| Compound | Space group | Case | Functional | Result |
|---|---|---|---|---|
| Cd3Zn2Te4Se | Cm | at 1.5 GPa | PBEsol | volume 29.3 Å³ per atom |
| MoBiF6 | R-3 | - | r2SCAN | largest spin moment on one atom 2.588 μB; median energy of the optical transitions 8.880 eV |
| HfPdCdAl | F-43m | - | MACE-MPA-0 (machine-learned potential) | formation energy -0.34 eV per atom |
| Y2ZrP3 | P-3m1 | - | AM05 | density of states within about 0.2 eV of the Fermi level 0.287 states/eV per atom |